Simulation summary

We ran r2SCAN+U on the (11-20) facet of barium nickel oxide (BaNi3O7) (R-3, no. 148) (spin-unpolarized) and found that its γ_surf is 1.45 J/m2. We ran DFT-r2SCAN on the (110) facet of Sr4O3(O2) (P4/mmm, no. 123) and found that its γ_surf is 0.63 J/m2. We ran r2SCAN+U+rVV10 on the (110) facet of cesium molybdenum technetium oxide (CsMoTcO7) (Cmc21, no. 36) (remark: perhaps lowered by a distortion) and found that its γ_surf is 0.38 J/m2. When a RbBa2Sr2Ca2H5S4(001) slab (Ccce, no. 68) is calculated with DFT-r2SCAN, the γ_surf is 0.42 J/m2. When the (100) facet of scandium carbide (Sc3C2) (C2/m, no. 12) is calculated with DFT-r2SCAN, the γ_surf is 1.08 J/m2. When the (111) facet of nickel beryllium silicide (Ni2BeSi) (Fm-3m, no. 225) (spin-unpolarized) is calculated with DFT-r2SCAN, the γ_surf is 1.98 J/m2. When the (110) facet of PtIn intermetallic (C2/m, no. 12) is calculated with DFT-r2SCAN, the γ_surf is 1.10 J/m2. When the (001) facet of cesium zinc selenide (Cs2ZnSe2) (I4/mmm, no. 139) is calculated with r2SCAN+rVV10, the γ_surf is 0.15 J/m2.